## Ta2Nb intermetallic in P-3m1
GGA-PBEsol results
remark: without LO-TO splitting
highest zone-center phonon: 171 cm-1

## LaYGeSe in R3m
GGA-PBEsol results
remark: without LO-TO splitting
highest zone-center phonon: 190 cm-1

## Hf2Ni2GaBi in I-42d
GGA-PBEsol results
remark: without LO-TO splitting
highest zone-center phonon: 251 cm-1

## LaPdIn4 in Cmcm
PET-OMat-S (machine-learned potential) results
remark: without LO-TO splitting
highest zone-center phonon: 187 cm-1

## Ca2W2N5 in C2/m
PET-MAD-S 1.6 (machine-learned potential) results
remark: without LO-TO splitting
highest zone-center phonon: 902 cm-1

## barium magnesium oxide (BaMgO2) in Pnma
SevenNet-0 (machine-learned potential) results
remark: without LO-TO splitting
highest zone-center phonon: 635 cm-1

## Mg2Ag2In intermetallic in P4/mbm
GGA-PBEsol results
remark: without LO-TO splitting
highest zone-center phonon: 253 cm-1

## PtNi2Cu3 intermetallic in P-6m2
SevenNet-0 (machine-learned potential) results
remark: without LO-TO splitting
highest zone-center phonon: 271 cm-1

## magnesium nickel oxide (MgNiO3) in R-3
PET-OMAD-S (machine-learned potential) results
remark: without LO-TO splitting
highest zone-center phonon: 668 cm-1

## Sr2FeNbO6 in P21/c
GGA-PBEsol results
remark: not the ground state; without LO-TO splitting
highest zone-center phonon: 776 cm-1

## Y3ScAg2 intermetallic in P4/mmm
PET-MAD-S 1.6 (machine-learned potential) results
remark: without LO-TO splitting
highest zone-center phonon: 178 cm-1

## CoPS in Pmn21
PET-OMat-S (machine-learned potential) results
remark: without LO-TO splitting
highest zone-center phonon: 446 cm-1

## titanium vanadium carbide (Ti2V3C4) in C2/m
PET-OMAD-S (machine-learned potential) results
remark: without LO-TO splitting
highest zone-center phonon: 736 cm-1

## calcium platinum germanide (CaPt4Ge2) in P42/mnm
MACE-MPA-0 (machine-learned potential) results
remark: without LO-TO splitting
highest zone-center phonon: 221 cm-1

## CaZn2Al2 in P4/nmm
GGA-PBEsol results
remark: without LO-TO splitting
highest zone-center phonon: 321 cm-1

## TaRuRhGa intermetallic in I-4m2
GGA-PBEsol results
remark: without LO-TO splitting
highest zone-center phonon: 226 cm-1